Relaxed structures from a DFT study of these cases:
- the reaction Zn* + F* + CF3COOH(g) → Zn(CF3COO)* + HF(g) at a top Zn atom (originally bonded to 5 F) on ZnF2(110)
- the reaction Zn(CF3COO)* + F* → Zn vacancy + ZnF(CF3COO)(g) at a top Zn atom (originally bonded to 5 F) on ZnF2(110)
- the reaction Zn* + 2 F* → Zn vacancy + ZnF2(g) at a top Zn atom (originally bonded to 5 F) on ZnF2(110)
- the reaction Zn* + 2 F* + CF3COOH(g) → Zn vacancy + ZnF(CF3COO)(g) + HF(g) at a top Zn atom (originally bonded to 5 F) on ZnF2(110)
- the vacancy left by removing a top Zn atom (originally bonded to 5 F) and 2 F on ZnF2(110)
- the etch reaction ZnF2(s) + CF3COOH(g) → ZnF(CF3COO)(g) + HF(g) of bulk ZnF2 (P42/mnm)
- a top Zn atom (originally bonded to 5 F) carrying 1 CF3COO (the surface has 1 F fewer) on ZnF2(110)

They can include metastable forms and reference structures, such as a clean host or a free molecule. Learned potentials proposed many of the starting structures, and made any amorphous part.

A slab (C2F98O2Zn48), relaxed in r2SCAN+rVV10 with the first 40 atoms held:
150
Lattice="13.2354 0 0 6.6177 12.4841 0 0 0 30" pbc="T T F"
F 0.038 0 6
F 6.654 0 6
F 6.655 3.121 6
F 13.273 3.121 6
F 6.655 6.242 6
F 13.272 6.242 6
F 6.656 9.364 6
F 13.272 9.363 6
F 4.474 1.561 6.997
F 11.092 1.561 6.997
F 4.474 4.682 6.997
F 11.091 4.682 6.997
F 4.474 7.803 6.997
F 11.091 7.803 6.997
F 11.091 10.924 6.997
F 17.709 10.924 6.997
Zn 6.56 1.561 7.133
Zn 13.178 1.561 7.133
Zn 6.56 4.682 7.133
Zn 13.178 4.682 7.133
Zn 6.56 7.803 7.133
Zn 13.178 7.803 7.133
Zn 6.56 10.924 7.133
Zn 13.178 10.924 7.133
F 2.024 1.561 7.246
F 8.642 1.561 7.245
F 8.642 4.682 7.246
F 15.259 4.682 7.246
F 8.642 7.803 7.246
F 15.259 7.803 7.245
F 8.642 10.924 7.246
F 15.259 10.924 7.246
Zn 3.267 0 7.312
Zn 9.885 0 7.311
Zn 3.267 3.121 7.311
Zn 9.884 3.121 7.311
Zn 9.884 6.242 7.312
Zn 16.502 6.242 7.311
Zn 9.884 9.363 7.312
Zn 16.502 9.363 7.311
F 13.069 0.004 8.557
F 6.46 3.123 8.56
F 13.081 3.128 8.555
F 6.456 6.242 8.561
F 13.08 6.243 8.554
F 6.46 9.362 8.56
F 13.08 9.357 8.552
F 13.068 12.481 8.557
F 3.419 0.006 9.26
F 3.402 3.123 9.267
F 10.038 3.148 9.266
F 3.4 6.243 9.266
F 10.037 6.243 9.286
F 10.039 9.335 9.266
F 16.636 9.361 9.266
F 16.656 12.479 9.26
F 1.328 1.553 10.416
F 7.934 1.553 10.413
F 7.944 4.69 10.445
F 14.56 4.688 10.449
F 7.945 7.794 10.446
F 7.934 10.932 10.412
F 14.565 10.935 10.41
Zn 9.925 1.56 10.528
Zn 13.242 3.111 10.54
Zn 13.238 6.242 10.54
F 14.56 7.798 10.452
Zn 13.244 9.376 10.533
Zn 9.925 10.924 10.527
Zn 6.615 0.003 10.562
Zn 3.313 1.564 10.564
Zn 6.63 3.124 10.56
Zn 3.317 4.682 10.558
Zn 9.934 4.701 10.615
Zn 6.623 6.242 10.564
Zn 9.935 7.783 10.618
Zn 16.553 7.803 10.559
Zn 6.632 9.36 10.56
Zn 16.549 10.921 10.563
Zn 19.85 12.482 10.561
F 5.297 1.567 10.687
F 11.916 1.561 10.678
F 5.299 4.679 10.678
F 11.934 4.684 10.705
F 5.299 7.806 10.678
F 11.937 7.802 10.705
F 11.916 10.924 10.676
F 18.533 10.918 10.685
F 3.209 0 11.845
F 9.824 -0.001 11.846
F 9.781 3.086 11.823
F 9.782 9.399 11.823
F 3.208 3.129 11.861
F 9.838 6.24 11.934
F 16.463 6.242 11.858
F 16.445 9.357 11.861
F 13.464 3.068 12.534
F 13.476 9.431 12.525
F 6.778 0.002 12.565
F 6.779 3.121 12.56
F 6.745 6.242 12.566
F 13.459 6.24 12.581
F 6.78 9.362 12.559
F 6.78 12.482 12.563
F 11.274 4.564 13.63
F 11.286 7.913 13.607
Zn 3.355 0.012 13.797
Zn 3.337 3.131 13.815
Zn 9.954 3.095 13.773
Zn 3.384 6.241 13.808
Zn 13.304 7.854 13.829
Zn 9.966 9.383 13.773
Zn 16.586 9.354 13.813
Zn 16.59 12.469 13.798
F 11.219 1.545 13.87
F 4.592 1.569 13.87
Zn 13.283 4.639 13.867
F 4.585 4.669 13.916
F 4.59 7.81 13.915
F 11.223 10.938 13.868
F 17.832 10.917 13.866
Zn 6.675 1.56 13.987
Zn 13.291 1.553 14.004
Zn 6.714 4.68 13.994
Zn 10.068 6.237 13.957
Zn 6.72 7.801 13.993
Zn 6.681 10.922 13.987
Zn 13.294 10.931 14.01
F 8.761 1.531 14.121
F 2.143 1.575 14.146
F 8.793 4.651 14.114
F 15.344 4.717 14.122
F 8.8 7.831 14.11
F 15.351 7.774 14.113
F 8.766 10.947 14.119
F 15.382 10.905 14.154
F 6.582 0.002 15.136
F 6.591 3.117 15.121
F 13.199 3.158 15.104
F 6.599 6.241 15.12
F 13.182 9.313 15.095
F 6.591 9.364 15.119
F 19.816 12.481 15.131
O 12.993 6.254 15.189
O 10.827 6.296 15.816
C 12.045 6.362 16.032
C 12.462 6.587 17.507
F 13.727 6.99 17.6
F 11.678 7.497 18.082
F 12.334 5.43 18.172

A slab (C2F98O2Zn48), relaxed in r2SCAN+rVV10 with the first 40 atoms held:
150
Lattice="13.2354 0 0 6.6177 12.4841 0 0 0 30" pbc="T T F"
F 0.038 0 6
F 6.654 0 6
F 6.655 3.121 6
F 13.273 3.121 6
F 6.655 6.242 6
F 13.272 6.242 6
F 6.656 9.364 6
F 13.272 9.363 6
F 4.474 1.561 6.997
F 11.092 1.561 6.997
F 4.474 4.682 6.997
F 11.091 4.682 6.997
F 4.474 7.803 6.997
F 11.091 7.803 6.997
F 11.091 10.924 6.997
F 17.709 10.924 6.997
Zn 6.56 1.561 7.133
Zn 13.178 1.561 7.133
Zn 6.56 4.682 7.133
Zn 13.178 4.682 7.133
Zn 6.56 7.803 7.133
Zn 13.178 7.803 7.133
Zn 6.56 10.924 7.133
Zn 13.178 10.924 7.133
F 2.024 1.561 7.246
F 8.642 1.561 7.245
F 8.642 4.682 7.246
F 15.259 4.682 7.246
F 8.642 7.803 7.246
F 15.259 7.803 7.245
F 8.642 10.924 7.246
F 15.259 10.924 7.246
Zn 3.267 0 7.312
Zn 9.885 0 7.311
Zn 3.267 3.121 7.311
Zn 9.884 3.121 7.311
Zn 9.884 6.242 7.312
Zn 16.502 6.242 7.311
Zn 9.884 9.363 7.312
Zn 16.502 9.363 7.311
F 6.486 0.004 8.558
F 6.476 3.131 8.558
F 13.093 3.122 8.56
F 6.479 6.243 8.56
F 13.097 6.243 8.562
F 6.474 9.354 8.555
F 13.093 9.363 8.56
F 19.721 12.482 8.558
F 3.362 0.009 9.262
F 3.372 3.124 9.269
F 9.968 3.151 9.267
F 3.374 6.243 9.269
F 9.946 6.243 9.289
F 9.967 9.333 9.267
F 16.608 9.36 9.269
F 16.595 12.477 9.262
F 1.31 1.573 10.495
F 7.924 1.563 10.482
Zn 9.918 1.557 10.529
Zn 6.588 3.109 10.547
F 14.541 4.682 10.492
F 14.541 7.803 10.492
Zn 6.587 9.378 10.54
F 7.924 10.923 10.478
Zn 9.918 10.928 10.528
F 14.545 10.912 10.494
Zn 13.227 0.004 10.569
F 5.274 1.546 10.615
F 11.906 1.55 10.619
Zn 3.292 1.567 10.57
Zn 13.204 3.125 10.565
Zn 3.286 4.683 10.563
F 5.275 4.683 10.639
F 7.906 4.688 10.559
Zn 9.905 4.702 10.623
F 11.897 4.687 10.635
Zn 6.583 6.242 10.551
Zn 13.209 6.243 10.571
F 5.276 7.802 10.642
F 7.905 7.798 10.561
Zn 9.904 7.783 10.626
F 11.896 7.798 10.636
Zn 16.521 7.802 10.563
Zn 13.203 9.36 10.565
F 11.906 10.936 10.618
Zn 16.527 10.919 10.568
F 18.509 10.941 10.61
Zn 13.227 12.482 10.567
F 9.92 3.078 11.828
F 9.92 9.408 11.828
F 3.238 0.003 11.854
F 3.265 3.132 11.875
F 9.907 6.241 11.941
F 16.481 6.242 11.869
F 16.499 9.355 11.874
F 16.475 12.481 11.854
F 6.575 3.056 12.547
F 6.569 9.441 12.539
F 0.075 0.002 12.577
F 13.28 3.128 12.569
F 6.539 6.24 12.601
F 13.3 6.242 12.578
F 13.277 9.356 12.57
F 13.31 12.482 12.575
F 8.636 4.548 13.731
F 8.628 7.931 13.711
Zn 3.312 0.014 13.81
Zn 3.337 3.133 13.831
Zn 9.967 3.091 13.784
Zn 16.5 6.242 13.823
Zn 9.958 9.388 13.786
Zn 16.562 9.352 13.831
Zn 16.548 12.468 13.809
F 11.183 1.524 13.947
Zn 6.632 4.638 13.886
Zn 6.618 7.855 13.853
F 11.178 10.956 13.947
F 4.557 1.574 13.994
Zn 6.642 1.556 14.026
Zn 13.259 1.559 14
F 4.575 4.727 14.027
F 11.131 4.663 14.018
Zn 13.209 4.681 14.009
Zn 9.83 6.238 13.978
F 4.569 7.763 14.017
F 11.124 7.818 14.02
Zn 13.204 7.803 14.01
Zn 6.64 10.93 14.032
Zn 13.254 10.925 14
F 17.79 10.907 14.002
F 8.719 1.548 14.071
F 2.102 1.573 14.06
F 15.334 4.663 14.07
F 15.33 7.818 14.071
F 8.716 10.935 14.073
F 15.332 10.913 14.059
F 13.211 3.114 15.138
F 6.612 3.162 15.13
F 13.241 6.242 15.138
F 6.62 9.314 15.122
F 13.207 9.369 15.138
F 6.603 -0.001 15.152
F 13.222 0.003 15.156
O 6.921 6.254 15.229
O 9.091 6.275 15.847
C 7.873 6.329 16.069
C 7.478 6.542 17.553
F 6.158 6.524 17.72
F 7.944 7.727 17.964
F 8.019 5.586 18.311

A slab (C2F98O2Zn48), relaxed in r2SCAN+rVV10 with the first 40 atoms held:
150
Lattice="13.2354 0 0 6.6177 12.4841 0 0 0 30" pbc="T T F"
F 0.038 0 6
F 6.654 0 6
F 6.655 3.121 6
F 13.273 3.121 6
F 6.655 6.242 6
F 13.272 6.242 6
F 6.656 9.364 6
F 13.272 9.363 6
F 4.474 1.561 6.997
F 11.092 1.561 6.997
F 4.474 4.682 6.997
F 11.091 4.682 6.997
F 4.474 7.803 6.997
F 11.091 7.803 6.997
F 11.091 10.924 6.997
F 17.709 10.924 6.997
Zn 6.56 1.561 7.133
Zn 13.178 1.561 7.133
Zn 6.56 4.682 7.133
Zn 13.178 4.682 7.133
Zn 6.56 7.803 7.133
Zn 13.178 7.803 7.133
Zn 6.56 10.924 7.133
Zn 13.178 10.924 7.133
F 2.024 1.561 7.246
F 8.642 1.561 7.245
F 8.642 4.682 7.246
F 15.259 4.682 7.246
F 8.642 7.803 7.246
F 15.259 7.803 7.245
F 8.642 10.924 7.246
F 15.259 10.924 7.246
Zn 3.267 0 7.312
Zn 9.885 0 7.311
Zn 3.267 3.121 7.311
Zn 9.884 3.121 7.311
Zn 9.884 6.242 7.312
Zn 16.502 6.242 7.311
Zn 9.884 9.363 7.312
Zn 16.502 9.363 7.311
F 13.086 6.263 8.541
F 13.077 12.464 8.542
F 6.463 3.119 8.552
F 13.079 3.118 8.554
F 6.464 6.248 8.557
F 6.463 9.363 8.557
F 13.091 9.366 8.56
F 19.697 12.483 8.554
F 3.393 3.113 9.261
F 10.01 3.138 9.262
F 3.353 6.253 9.27
F 10.018 6.286 9.289
F 10.037 9.334 9.292
F 16.574 9.365 9.271
F 10.037 12.454 9.267
F 16.592 12.479 9.268
F 1.317 1.547 10.44
F 7.933 1.578 10.399
F 14.561 4.653 10.386
Zn 6.609 0.034 10.5
Zn 3.3 1.557 10.549
Zn 9.92 1.566 10.549
F 7.924 4.693 10.454
Zn 13.224 6.205 10.497
F 7.933 7.811 10.508
F 14.529 7.826 10.545
Zn 13.211 9.367 10.544
F 7.931 10.921 10.453
F 14.53 10.91 10.528
F 5.288 1.577 10.63
Zn 6.611 3.138 10.563
Zn 13.23 3.103 10.565
Zn 3.299 4.677 10.563
F 5.275 4.681 10.631
Zn 9.917 4.702 10.576
F 11.915 4.658 10.629
Zn 6.605 6.251 10.555
F 5.273 7.81 10.626
Zn 16.533 7.802 10.566
Zn 6.606 9.367 10.555
Zn 9.924 10.902 10.582
Zn 16.533 10.927 10.564
F 18.507 10.933 10.626
Zn 19.846 12.476 10.556
F 11.903 1.548 10.657
Zn 9.923 7.803 10.712
F 11.949 7.808 10.729
F 11.946 10.924 10.738
F 3.253 0.015 11.843
F 9.822 3.099 11.834
F 3.216 3.121 11.86
F 9.884 6.186 11.911
F 16.445 6.245 11.87
F 9.878 9.424 11.915
F 16.462 9.366 11.866
F 16.429 12.479 11.867
F 6.788 0.159 12.487
F 13.481 6.06 12.464
F 6.602 6.227 12.543
F 6.591 9.407 12.546
F 6.717 3.131 12.569
F 13.387 3.084 12.569
F 6.723 12.475 12.555
F 13.405 9.406 12.742
F 11.341 7.813 13.534
Zn 13.277 7.624 13.653
F 8.659 7.803 13.691
Zn 13.278 11.115 13.73
Zn 9.947 0.006 13.823
Zn 3.337 3.119 13.817
Zn 9.966 3.125 13.79
F 11.238 4.631 13.846
Zn 3.318 6.234 13.826
Zn 16.579 9.366 13.813
Zn 9.98 12.478 13.801
F 4.599 1.557 13.922
F 11.2 1.557 13.884
F 4.566 4.675 13.921
F 11.295 10.951 13.873
Zn 13.285 1.537 13.989
Zn 6.669 1.641 14.035
F 8.726 4.631 14.023
Zn 13.261 4.619 14.042
Zn 6.672 4.714 13.997
Zn 9.968 6.265 13.961
F 4.52 7.791 13.985
Zn 6.665 7.809 13.95
Zn 9.958 9.321 13.963
Zn 6.681 10.92 13.991
F 17.765 10.936 13.976
F 8.761 10.971 14.042
F 2.14 1.56 14.097
F 8.745 1.552 14.133
F 15.351 4.688 14.148
F 15.273 7.843 14.073
F 15.285 10.89 14.108
F 13.205 6.307 15.036
F 6.609 6.275 15.12
F 6.613 9.356 15.108
F 13.25 12.468 15.073
F 19.805 12.47 15.127
F 13.23 3.074 15.167
F 6.569 3.171 15.17
O 10.174 6.665 15.866
O 10.307 8.93 15.852
C 10.362 7.789 16.373
C 10.779 7.804 17.865
F 12.076 8.16 17.937
F 10.64 6.616 18.439
F 10.064 8.698 18.551

A slab (C2F98O2Zn48), relaxed in r2SCAN+rVV10 with the first 40 atoms held:
150
Lattice="13.2354 0 0 6.6177 12.4841 0 0 0 30" pbc="T T F"
F 0.038 0 6
F 6.654 0 6
F 6.655 3.121 6
F 13.273 3.121 6
F 6.655 6.242 6
F 13.272 6.242 6
F 6.656 9.364 6
F 13.272 9.363 6
F 4.474 1.561 6.997
F 11.092 1.561 6.997
F 4.474 4.682 6.997
F 11.091 4.682 6.997
F 4.474 7.803 6.997
F 11.091 7.803 6.997
F 11.091 10.924 6.997
F 17.709 10.924 6.997
Zn 6.56 1.561 7.133
Zn 13.178 1.561 7.133
Zn 6.56 4.682 7.133
Zn 13.178 4.682 7.133
Zn 6.56 7.803 7.133
Zn 13.178 7.803 7.133
Zn 6.56 10.924 7.133
Zn 13.178 10.924 7.133
F 2.024 1.561 7.246
F 8.642 1.561 7.245
F 8.642 4.682 7.246
F 15.259 4.682 7.246
F 8.642 7.803 7.246
F 15.259 7.803 7.245
F 8.642 10.924 7.246
F 15.259 10.924 7.246
Zn 3.267 0 7.312
Zn 9.885 0 7.311
Zn 3.267 3.121 7.311
Zn 9.884 3.121 7.311
Zn 9.884 6.242 7.312
Zn 16.502 6.242 7.311
Zn 9.884 9.363 7.312
Zn 16.502 9.363 7.311
F 13.08 6.267 8.543
F 13.078 12.458 8.541
F 6.471 3.124 8.556
F 13.088 3.119 8.553
F 6.468 6.245 8.557
F 6.463 9.366 8.553
F 13.078 9.366 8.555
F 19.698 12.477 8.553
F 9.976 0.004 9.269
F 3.387 3.119 9.263
F 9.991 3.156 9.286
F 10.019 6.224 9.292
F 3.355 6.253 9.269
F 10.059 9.346 9.268
F 16.579 9.371 9.268
F 10.037 12.465 9.266
F 1.327 1.535 10.433
F 7.925 1.575 10.419
F 14.56 4.659 10.401
F 7.942 10.918 10.438
Zn 6.609 0.033 10.5
F 7.933 4.7 10.521
Zn 13.224 6.21 10.497
F 7.932 7.814 10.456
F 14.532 7.834 10.513
Zn 13.216 9.363 10.536
Zn 9.927 10.92 10.55
F 14.52 10.9 10.537
F 11.913 1.538 10.647
Zn 3.3 1.559 10.562
F 5.278 1.565 10.598
Zn 9.92 1.584 10.576
Zn 6.61 3.138 10.564
Zn 13.225 3.1 10.56
Zn 3.3 4.679 10.566
F 5.277 4.695 10.626
F 11.916 4.666 10.636
Zn 6.605 6.256 10.555
F 5.272 7.824 10.619
Zn 9.924 7.782 10.578
Zn 16.533 7.803 10.563
Zn 6.61 9.365 10.554
Zn 16.535 10.927 10.554
F 18.518 10.919 10.648
Zn 6.611 12.473 10.555
Zn 9.921 4.684 10.727
F 11.949 7.822 10.748
F 11.936 10.91 10.739
F 9.862 9.386 11.839
F 16.416 12.455 11.844
F 3.236 3.117 11.864
F 9.856 3.054 11.91
F 16.445 6.25 11.869
F 9.908 6.322 11.925
F 16.45 9.361 11.864
F 9.883 12.476 11.867
F 6.717 0.127 12.487
F 13.443 3.056 12.544
F 13.483 6.144 12.46
F 6.587 6.312 12.542
F 6.593 3.096 12.556
F 6.697 9.381 12.555
F 6.758 12.441 12.552
F 13.334 9.374 12.777
F 11.299 4.693 13.532
F 8.638 4.68 13.654
Zn 13.244 7.622 13.732
Zn 13.275 11.1 13.735
Zn 3.345 0.004 13.826
Zn 9.94 0.006 13.801
F 11.215 1.507 13.824
Zn 3.335 3.118 13.822
Zn 16.532 6.233 13.827
Zn 9.934 9.361 13.791
Zn 16.565 9.356 13.813
F 4.557 4.682 13.934
F 17.758 10.925 13.945
F 4.585 1.546 13.973
Zn 13.256 1.53 13.99
Zn 6.675 1.633 14.047
Zn 9.98 3.156 13.959
Zn 13.242 4.602 13.976
Zn 6.662 4.706 13.951
Zn 9.96 6.195 13.979
F 4.508 7.785 13.992
Zn 6.664 7.799 13.991
F 8.739 7.838 14.003
F 11.289 7.929 13.965
Zn 6.65 10.915 13.98
F 11.26 10.896 13.953
F 8.708 1.496 14.06
F 2.126 1.559 14.1
F 15.337 4.68 14.116
F 15.256 7.844 14.102
F 8.776 10.936 14.108
F 15.27 10.87 14.101
F 13.204 6.248 15.043
F 13.188 3.084 15.138
F 6.62 6.245 15.119
F 6.561 9.362 15.112
F 13.201 12.442 15.078
F 6.607 12.455 15.126
F 6.61 3.181 15.158
O 10.076 3.549 15.873
O 10.104 5.818 15.886
C 10.138 4.677 16.405
C 10.323 4.693 17.943
F 11.586 5.051 18.223
F 10.095 3.5 18.486
F 9.502 5.581 18.511
